crystal, symmetry, case, method, remark, formation energy [eV]
matlockite-type BaFCl, P4/nmm, "neutral F vacancy, 24-atom cell, from the pure elements", PBE+D3(BJ), doubtful: it includes the strain energy of another functional's geometry, 6.36
Sn3C2Ge, I-4m2, "neutral Sn vacancy (2-fold site), 30-atom cell, from the pure elements", PBE, doubtful: it includes the strain energy of another functional's geometry, 0.07
TiSb₂, I4/mcm, "neutral Vac_Sb, supercell size: 24 atoms, chemical potential limit: Ti-rich", PBEsol, -, 1.85
NbWTe4, P-6m2, "neutral Nb-on-Te antisite (next to 3 W), 24-atom cell, from the pure elements", PET-OMat-S (machine-learned potential), doubtful: it includes the strain energy of another functional's geometry, 2.86
Ti4Nb3Al9, P4/mmm, "neutral Al-on-Ti antisite (site 2 of 3), 32-atom cell, from the pure elements", SevenNet-0 (machine-learned potential), -, -0.21
W₂ReO₉, Cmmm, "neutral Vac_O (site 2 of 4), pure-element reservoirs, 24-atom supercell", rSCAN, doubtful: it includes the strain energy of another functional's geometry, 4.37
NaH, I4/mmm, "neutral Hᵢ, in-plane strain: +1% biaxial, plane: (001), cell size: 32 atoms, μ_H at the H-rich limit", LDA, doubtful: it includes the strain energy of another functional's geometry, 1.43
Y3ScIn4Al4N12, P3m1, "neutral In vacancy (site 1 of 2), 24-atom cell, from the pure elements", PBE, doubtful: it includes the strain energy of another functional's geometry, 4.03
layered hexagonal AlN, -, "neutral Alᵢ, supercell size: 48 atoms, chemical potential limit: N-rich", PBEsol, -, 13.69
SnGeO₄, I4₁md, "neutral Vac_O (next to 2 Ge and 1 Sn), pure-element reservoirs, 36-atom supercell", SevenNet-l3i5 (machine-learned potential), -, 3.89
InGaO₃, R32, "neutral Hᵢ, pure-element reservoirs, 40-atom supercell", MACE-MPA-0 (machine-learned potential), -, 0.27
RbAu4In6, P-6m2, "neutral In vacancy (11-fold site), 33-atom cell, from the pure elements", r²SCAN, -, 1.05
CdHgTe2, R3m, "neutral Te-on-Cd antisite, 28-atom cell, from the pure elements", PBE, -, 2.06
dhcp Al, P6₃/mmc, "neutral Vac_Al (site 1 of 2), pure-element reservoirs, 36-atom supercell", AM05, doubtful: it includes the strain energy of another functional's geometry, 0.97
GaAlN₂, Cm, "neutral Alᵢ, pure-element reservoirs, 36-atom supercell", r2SCAN+D3(BJ)-ATM, doubtful: it includes the strain energy of another functional's geometry, 7.59
Si₄GeSn₃, R3m, "neutral Sn_Si (next to 4 Si), pure-element reservoirs, 32-atom supercell", PET-MAD-S 1.6 (machine-learned potential), -, 0.02
natisite-type Li₂TiSiO₅, -, "neutral Vac_Si, pure-element reservoirs, 36-atom supercell", BLYP, doubtful: it includes the strain energy of another functional's geometry, 13.47
Se, P3₁21, "neutral Cuᵢ, pure-element reservoirs, 27-atom supercell", PBE+D3(BJ), -, 1.39
tetragonal LiBO₂, -, "neutral Hᵢ, pure-element reservoirs, 32-atom supercell", PBEsol+D3, doubtful: it includes the strain energy of another functional's geometry, 3.54
TiSiC2, P3m1, "neutral C-on-Si antisite (site 2 of 2), 32-atom cell, from the pure elements", r²SCAN, -, 4.90
Li2InAlS4, I-4, "neutral Li vacancy (site 2 of 2), 32-atom cell, from the pure elements", MACE-MPA-0+D3(BJ) (machine-learned potential), -, 3.28
TaWSSe3, P3m1, "neutral Se vacancy (site 2 of 3), 24-atom cell, from the pure elements", SevenNet-0 (machine-learned potential), doubtful: it includes the strain energy of another functional's geometry, 3.07
V₂Si₃C₅, P3m1, "neutral C_Si (site 2 of 3), pure-element reservoirs, 40-atom supercell", r²SCAN, doubtful: it includes the strain energy of another functional's geometry, 4.24
PtPdGeSi, Pmc2₁, "neutral Vac_Pt, pure-element reservoirs, 32-atom supercell", r²SCAN, doubtful: it includes the strain energy of another functional's geometry, 1.70
In₄Se₃S, P3m1, "neutral Vac_S, pure-element reservoirs, 32-atom supercell", PBE+D3(BJ), -, 2.61
Be₃ZnO₄, I4̄2m, "neutral Zn_Be (site 2 of 2), 32-atom supercell at +0.5% equibiaxial strain parallel to (001), pure elements as reservoirs", BLYP+D3(BJ), doubtful: the cell isn't fully relaxed, 2.73
TaMo₃S₈, Pmm2, "neutral Oᵢ, pure-element reservoirs, 24-atom supercell", LDA, doubtful: it includes the strain energy of another functional's geometry, -0.54
Zn₂SSe, P4̄m2, "neutral Zn_S, pure-element reservoirs, 32-atom supercell", PBE, -, 4.44
Zr₃Cu₄Si₂, P31m, "neutral Siᵢ, pure-element reservoirs, 27-atom supercell", PBEsol, -, 2.16
In₄AlAs₄Sb, Cm, "neutral Vac_As (site 4 of 4), pure-element reservoirs, 30-atom supercell", LDA, doubtful: it includes the strain energy of another functional's geometry, 2.57
CoAl₂O₄ spinel, -, "neutral Vac_Al, pure-element reservoirs, 28-atom supercell", PBEsol, doubtful, 7.45
NiS, P3̄m1, "neutral Vac_Ni, supercell size: 36 atoms, chemical potential limit: Ni-rich", PBEsol, doubtful: it includes the strain energy of another functional's geometry, 0.33